Computed values

sX-LDA gives platinum monosulfide [P4_2/m, No. 84] (applied [100]–[001] shear of +2.25%) a calculated smallest direct gap of 1.291 eV. In experiments on unstrained PtS (tetragonal, B17, P42/mmc), the optical gap is 0.8 eV (polycrystal).

PBEsol+DMFT predicts that ScNiGa [P-62m, No. 189] has a largest lasting moment of a d shell in the paramagnet of 0.048 μB, a largest instantaneous moment of a d shell of 1.000 μB and a mass enhancement of the quasiparticles of 1.073.

TM gives Y4Ir3Au [P4/mmm, No. 123] (uniaxial strain ε = +3% along [100]) a density of states within about 0.2 eV of the Fermi level of 0.479 states/eV per atom.

DFT-LDA predicts that Ba2IrO4 [I4/mmm, No. 139] (+1.6% (100) biaxial strain, out-of-plane dimension fixed) has a density of states within about 0.2 eV of the Fermi level of 0.562 states/eV per atom.